| crystal | case | functional | remark | result |
|---|---|---|---|---|
| decomposition of adsorbed CCHCHCHCC to adsorbed CCHCHCHC and adsorbed atomic carbon on the Rh(211) surface | - | r²SCAN+rVV10//rev-vdW-DF2 | the same calculation in rev-vdW-DF2 missed its lab check; the slab's lower magnetic state isn't used | forward activation barrier from the adsorbed reactant 1.29 eV |
| polar orthorhombic (Pca21) ZrO2 with Y on 6.25% of the cation sites, compensating vacancies on 1.56% of the O sites and uncompensated vacancies on 3.12% of the O sites | stress-free, one quasi-random Zr30Y2O61 cell, uniform polarization reversal through the tetragonal structure | r²SCAN+rVV10 | - | transition-state cell volume normalised by the number of cation sites 34.22 Å^3; calculated energy gap (at the transition state) 1.04 eV |